Calculations on one H2 molecule in SiO2 (amorphous, low density) (at the saddle point of the hop through one cell's limiting aperture, a ring window of 9 Si and 9 O atoms, centered 2.32 Å from the closest atom of the undeformed glass, nearest contact H–O 2.15 Å) with r²SCAN+rVV10 (remark: the glass is a bond-switching model) yield a Bader charge of the molecule of 0.00 e, a bond length in the molecule of 0.741 Å, a largest displacement of an atom of the glass of 0.24 Å and a strain energy of the glass of 0.06 eV.